Computed values

Within DFT (LDA), a substitutional Bi impurity at the Ba site (site 3 of 3) in 6H-Ba$_4$Ta$_2$O$_9$ in P6$_3$/m (on 1 of 8 sublattice sites) is found to have a net spin magnetization integrated over the cell of 1 μB and a largest atomic spin magnetic moment of 0.282 μB.
Within DFT-PBEsol, a substitutional Fe impurity at the Si site in SiO$_2$ in I$\bar{4}$2d (dopant: Fe, 12.5%) is found to have a net spin magnetization integrated over the cell of 4 μB and a largest atomic spin magnetic moment of 2.872 μB.
A neutral Be vacancy (site 1 of 2) in Be2Cd2Zn3S7 in Cm (42-atom cell) was studied in SCAN+rVV10 (remark: doubtful: the moment doesn't fit the electron count, so bands are partly filled on this k-mesh), where its net spin magnetization integrated over the cell equals 1.419 μB and its largest atomic spin magnetic moment equals 0.276 μB.
A neutral Cr interstitial in RbScCr2O8 in C2/m (36-atom cell) was studied in DFT-PBEsol, where its net spin magnetization integrated over the cell equals 6 μB and its largest atomic spin magnetic moment equals 2.752 μB.
A neutral vacant Y site (site 2 of 3) in Y$_4$S$_3$O$_4$ in Amm2 (33-atom supercell) was studied in BEEF-vdW, where its net spin magnetization integrated over the cell equals 1 μB and its largest atomic spin magnetic moment equals 0.162 μB.
Within DFT-PBEsol, a substitutional Nb impurity at the La site in orthorhombic LaTaO$_4$ (on 1 of 4 sublattice sites) (remark: doubtful) is found to have a net spin magnetization integrated over the cell of 1.464 μB.
Within DFT-PBEsol, a substitutional O impurity at the F site (2-fold site) in RbKAlF$_5$ in Pmmm (on 1 of 20 sublattice sites) is found to have a net spin magnetization integrated over the cell of 1 μB and a largest atomic spin magnetic moment of 0.701 μB.
A substitutional Nb impurity at the Cu site in chalcopyrite-type CuPN$_2$ (on 1 of 10 sublattice sites) was studied in DFT (LDA), where its net spin magnetization integrated over the cell equals 3.925 μB and its largest atomic spin magnetic moment equals 2.192 μB.
Within r²SCAN+rVV10, a substitutional Ga impurity at the Mn site in MnCrF$_5$ in C2/c (on 1 of 4 sublattice sites) is found to have a net spin magnetization integrated over the cell of 28 μB and a largest atomic spin magnetic moment of 4.330 μB.
Within DFT-PBEsol, a substitutional H impurity at the O site (5-fold site) in Ca$_2$ZrO$_4$ in Pbam (on 1 of 16 sublattice sites) (remark: doubtful) is found to have a net spin magnetization integrated over the cell of 0.385 μB and a largest atomic spin magnetic moment of 0.058 μB.
Within DFT-PBEsol, a neutral vacant As site (site 2 of 3) in ordered In$_{0.125}$Ga$_{0.875}$P$_{0.25}$As$_{0.75}$ in Cmm2 (32-atom supercell) (remark: doubtful) is found to have a net spin magnetization integrated over the cell of 0.392 μB and a largest atomic spin magnetic moment of 0.036 μB.
A substitutional Re impurity at the Cd site in stannite Cu$_2$CdSiTe$_4$ (on 1 of 4 sublattice sites) was studied in DFT-r2SCAN (remark: doubtful: the moment doesn't fit the electron count, so bands are partly filled on this k-mesh), where its net spin magnetization integrated over the cell equals 1.859 μB and its largest atomic spin magnetic moment equals 1.080 μB.
Within mBEEF, a substitutional Pt impurity at the Ge site in orthorhombic CuGeO$_3$ (on 1 of 8 sublattice sites) (remark: not the ground state; doubtful: the moment doesn't fit the electron count, so bands are partly filled on this k-mesh) is found to have a net spin magnetization integrated over the cell of 4.395 μB and a largest atomic spin magnetic moment of 0.686 μB.
Within DFT-r2SCAN, a substitutional W impurity at the vanadium site in KVCl$_6$ in F$\bar{4}$3m (on 1 of 4 sublattice sites) is found to have a net spin magnetization integrated over the cell of 1 μB and a largest atomic spin magnetic moment of 0.339 μB.
Ti substituting for Fe in Fe2O3 in R-3c (1 in 16) was studied in HSEsol, where its net spin magnetization integrated over the cell equals 54 μB and its largest atomic spin magnetic moment equals 4.108 μB.
Within DFT-PBEsol, La$_3$NiInS$_7$ in P6$_3$ is found to have a net spin magnetization integrated over the cell of 4 μB and a largest atomic spin magnetic moment of 1.195 μB.
Within r²SCAN+D3(BJ), a neutral vacant Ga site in GaI$_2$ in C2/m (24-atom supercell) (remark: doubtful) is found to have a net spin magnetization integrated over the cell of 0.499 μB and a largest atomic spin magnetic moment of 0.070 μB.
A substitutional Au impurity at the Hg site (site 4 of 4) in Hg$_7$STe$_6$ in I$\bar{4}$m2 (on 1 of 14 sublattice sites) was studied in DFT-PBEsol (remark: doubtful), where its net spin magnetization integrated over the cell equals 0.301 μB and its largest atomic spin magnetic moment equals 0.040 μB.
Within r²SCAN+rVV10, the neutral As self-interstitial in BeAs$_2$ in P2$_1$/c (48-atom supercell) is found to have a net spin magnetization integrated over the cell of 1 μB and a largest atomic spin magnetic moment of 0.268 μB.
A neutral F vacancy in rorisite (CaFCl) in P4/nmm (under +1.2% of biaxial strain in the (001) plane, 24-atom cell) was studied in DFT (LDA), where its net spin magnetization integrated over the cell equals 1 μB and its largest atomic spin magnetic moment equals 0.259 μB.
A neutral vacant Ti site in K$_2$Ag$_2$TiSe$_4$ in C222 (36-atom supercell) was studied in DFT-PBEsol (remark: doubtful: the moment doesn't fit the electron count, so bands are partly filled on this k-mesh), where its net spin magnetization integrated over the cell equals 2.363 μB and its largest atomic spin magnetic moment equals 0.308 μB.
A substitutional In impurity at the Cd site (site 2 of 4) in Cd$_4$Zn$_2$S$_3$Te$_3$ in P3m1 (on 1 of 12 sublattice sites) was studied in HSE12 (remark: doubtful), where its net spin magnetization integrated over the cell equals 0.500 μB and its largest atomic spin magnetic moment equals 0.170 μB.
Within DFT-PBEsol, a neutral O interstitial in Sc3Al3WO12 in R3 (38-atom cell) is found to have a net spin magnetization integrated over the cell of 2 μB and a largest atomic spin magnetic moment of 0.630 μB.
A substitutional Tl impurity at the Hg site in ordered Cd$_{0.5}$Hg$_{0.5}$Te in P3m1 (on 1 of 9 sublattice sites) was studied in r²SCAN+D3(BJ)-ATM (remark: doubtful), where its net spin magnetization integrated over the cell equals 0.500 μB and its largest atomic spin magnetic moment equals 0.088 μB.